Calculated properties

- Mo<sub>2</sub>Pd<sub>10</sub>CuAg<sub>3</sub> [Amm2]: HSE (remark: doubtful: it includes the strain energy of another functional's geometry) energy of mixing ΔE<sub>mix</sub> (reference states: MoPd<sub>5</sub>Ag<sub>2</sub> and MoPd<sub>5</sub>Cu<sub>2</sub>, both in space group I4/mmm) 10.51 meV/atom
- Mo<sub>2</sub>Pd<sub>10</sub>Cu<sub>3</sub>Ag [Amm2]: HSE (remark: doubtful: it includes the strain energy of another functional's geometry) energy of mixing ΔE<sub>mix</sub> (reference states: MoPd<sub>5</sub>Ag<sub>2</sub> and MoPd<sub>5</sub>Cu<sub>2</sub>, both in space group I4/mmm) 13.41 meV/atom